Calculated properties

Q: What does r²SCAN+rVV10 give for Se substituting for Al in 2H-CuAlO2 (P63/mmc) (1 in 8) (remark: doubtful: it includes the strain energy of another functional's geometry)?
A: The substitution energy E_sub is 11.12 eV.

Q: What does PBEsol give for a neutral Ni-on-Zr antisite defect in Zr₃Ni₄Si₂ (P31m, No. 157) (27-atom cell, from the pure elements)?
A: The defect formation energy is 2.01 eV.

Q: What does HSE06 give for W2Fe3Si (P63/mmc)?
A: The calculated VBM–CBM gap is 0.00 eV.

Q: What does rev-vdW-DF2 give for Bi-site Ir in rhombohedral bismuth selenide (1 in 14) (remark: doubtful: it includes the strain energy of another functional's geometry)?
A: The substitution energy E_sub is 1.30 eV.

Task: estimate the PBEsol result for the BaLa₂Co(11-20) surface (R-3m, No. 166) (4.0 Å film).
Answer: density of states N(E) averaged over approximately EF ± 0.2 eV 1.381 states/eV per atom

Q: What does r²SCAN+rVV10 give for FePd₃ (R-3m, No. 166)?
A: The density of states N(E) averaged over approximately EF ± 0.2 eV is 0.744 states/eV per atom, the Fermi-surface average of vF is 4.342 10⁵ m/s, the degree of spin polarisation around EF is -51.43 % and the max. atomic spin moment ms is 3.315 μ_B.
In experiments on FePd3 (Pm-3m), the ordered moment is 2.86 μB (for Fe, ordered alloy, neutron diffraction).

Q: What does HSE06 give for Ag2HgSiS3Se (Cm)?
A: The closest atom–atom distance is 2.132 Å.

Task: estimate the HSE06 result for Bi-site Sn in a sheet of SiBiTe₃ (16.7% Sn).
Answer: electron affinity 5.12 eV

Task: estimate the r²SCAN+SOC result for W-site Mo in Nb₃WC₄ (R-3m, No. 166) (1 in 4).
Answer: substitution energy E_sub -0.29 eV

Task: estimate the SOGGA result for NaCoNi₂O₆ (C2/m, No. 12).
Answer: calculated max. energy gap near EF 0.808 eV and calculated highest occupied to lowest unoccupied eigenvalue gap 0.808 eV

Task: estimate the PET-OMat-S (machine-learned potential) result for a P substitutional in 3R graphite (carbon) (1 in 50) (remark: doubtful: it includes the strain energy of another functional's geometry).
Answer: substitution energy E_sub 2.95 eV

Task: estimate the HSE06 result for the EuIrSn₂(001) surface (Cmcm, No. 63) (7.5 Å film).
Answer: calculated VBM–CBM gap 0.00 eV

Task: estimate the optPBE-vdW result for Fe₃Ni₂Pd₃ (Cmmm, No. 65).
Answer: density of states N(E) averaged over approximately EF ± 0.4 eV 0.852 states/eV per atom, degree of spin polarisation around EF -56.44 % and max. atomic spin moment ms 2.898 μ_B

Q: What does r2SCAN give for TaW₃S₂Se₆ (P-6m2, No. 187)?
A: The density of states N(E) averaged over approximately EF ± 0.4 eV is 0.170 states/eV per atom.

Task: estimate the MACE-MPA-0 (machine-learned potential) result for ZrRh3Ge2 (P63/mmc).
Answer: V/N 15.4 Å³/atom

Task: estimate the HISS result for the ZrZn₃(0001) surface (P6₃/mmc, No. 194) (6.5 Å film) (remark: doubtful: it includes the strain energy of another functional's geometry).
Answer: surface formation energy 1.61 J m-2